When a neutral arsenic vacancy in CaCuAs [P-6m2, no. 187] (supercell of 24 atoms) is calculated with HSEsol, the mean density of states in a window of roughly ±0.4 eV centred on E_F is 0.214 states/eV per atom.
We ran DFT-PBEsol on Nb3MoCu2Al6 [P3m1] and found that its mean density of states in a window of roughly ±0.4 eV centred on E_F is 0.348 states/eV per atom and its energy of mixing ΔE_mix (reference states: Nb2CuAl3 and Mo2CuAl3, both in space group P63/mmc) is -10.40 meV per atom.
When MoSiC2 [P1, no. 1] is calculated with DFT (LDA), the mean density of states in a window of roughly ±0.4 eV centred on E_F is 0.388 states/eV per atom.
We ran DFT-r2SCAN on PdAg2 [Pnma, no. 62] and found that its mean density of states in a window of roughly ±0.4 eV centred on E_F is 0.325 states/eV per atom.